| formula | symmetry | observed | method | refractive index | birefringence |
|---|---|---|---|---|---|
| KAlSi2O6 | I41/a | refractive index = 1.508 (at 589 nm), size of the birefringence = 0.001 (leucite, tetragonal, at 589 nm, uniaxial positive) | r2SCAN, of the electrons alone, at long wavelengths | 1.514 | 0.003 |
| Na$_{2}$MgGeS$_{4}$ | I-42m | - | r2SCAN, of the electrons alone, at long wavelengths | 2.116 | 0.122 |
| BaBe2(PO4)2 | C2/c | BaBe2(PO4)2 (minjiangite, P6/mmm): refractive index = 1.602 (single crystal, at 589 nm, along c) | r2SCAN, of the electrons alone, at long wavelengths | 1.586 | 0.027 |
| lithium tetrahydroborate | P2$_{1}$3 | - | r2SCAN, of the electrons alone, at long wavelengths | 1.597 | 0.000 |
| CuAsCl | P-3m1 | - | r2SCAN, of the electrons alone, at long wavelengths | 2.732 | 0.683 |
| hafnium molybdate | P-3m1 | - | r2SCAN, of the electrons alone, at long wavelengths | 1.878 | 0.119 |
| Ca$_{2}$WO$_{5}$ | P2$_{1}$/c | - | r2SCAN, of the electrons alone, at long wavelengths | 2.036 | 0.033 |
| Ruddlesden-Popper Ba$_{2}$ZrS$_{4}$ | - | - | r2SCAN, of the electrons alone, at long wavelengths | 2.524 | 0.134 |